Computed values

Within r²SCAN, Mn₃CoB₄ [Pm] is found to have a formation energy from the elements of -0.39 eV per atom.
LiAg₃O₂ [Ibam] was studied in r²SCAN, where its net spin moment equals 0.00 μB per atom.